DFT results

According to PBEsol, In2BP2As (space group P3m1, #156) has an elastic constant C33 of 180.5 GPa, an elastic constant C44 of 28.81 GPa, a Poisson's ratio (Hill average) of 0.348 and a Vickers hardness (empirical estimate) of 3.679 GPa.
According to GFN1-xTB (tight binding), Ag2ClBr (space group R-3m, #166) has an elastic constant C33 of 56.73 GPa, an elastic constant C44 of 18.73 GPa, a Poisson's ratio (Hill average) of 0.425, a longitudinal speed of sound in a polycrystal of 3.428 km/s, a transverse speed of sound in a polycrystal of 1.241 km/s and an elastic Debye temperature of 146.8 K.
According to r2SCAN, Zr2CTl (space group P6_3/mmc, #194) has an elastic constant C33 of 224.3 GPa, an elastic constant C44 of 66.68 GPa, a Poisson's ratio (Hill average) of 0.232, a longitudinal speed of sound in a polycrystal of 5.122 km/s, a transverse speed of sound in a polycrystal of 3.027 km/s and an elastic Debye temperature of 377.2 K.
At the PBEsol level, CSi7 (space group P-4m2, #115) shows an elastic constant C33 of 182.9 GPa, an elastic constant C44 of 79.89 GPa, a Poisson's ratio (Hill average) of 0.247, a Vickers hardness (empirical estimate) of 9.942 GPa, a longitudinal speed of sound in a polycrystal of 8.846 km/s and a transverse speed of sound in a polycrystal of 5.130 km/s.
According to revPBE+D3(BJ)-ATM, scandium phosphate (ScPO4) (space group I-4, #82) has an elastic constant C33 of 29.12 GPa, an elastic constant C44 of 2.71 GPa, a Poisson's ratio (Hill average) of 0.225, a longitudinal speed of sound in a polycrystal of 2.916 km/s, a transverse speed of sound in a polycrystal of 1.738 km/s and an elastic Debye temperature of 215.0 K.
According to PBE, InAl2Sb3 (space group P3m1) has an elastic constant C33 of 89.17 GPa, an elastic constant C44 of 22.44 GPa, a Poisson's ratio (Hill average) of 0.262, a Vickers hardness (empirical estimate) of 3.839 GPa, a longitudinal speed of sound in a polycrystal of 4.145 km/s and a transverse speed of sound in a polycrystal of 2.353 km/s.
According to PBEsol, Zn5S2Se2Te (space group I-4m2, #119) has an elastic constant C33 of 87.77 GPa, an elastic constant C44 of 38.36 GPa, a Poisson's ratio (Hill average) of 0.309, a longitudinal speed of sound in a polycrystal of 4.548 km/s, a transverse speed of sound in a polycrystal of 2.389 km/s and an elastic Debye temperature of 283.5 K.
According to PBEsol, HfTi2CN2 (space group I4/mmm, #139) has an elastic constant C33 of 644.1 GPa, an elastic constant C44 of 178.0 GPa, a Drude plasma energy (mean over directions) of 6.239 eV, a Drude plasma energy (in the basal plane) of 6.083 eV, a Drude plasma energy (along c) of 6.540 eV and a resistivity times mean free path, ρλ (mean over directions) of 8.435 10⁻¹⁶ Ω m².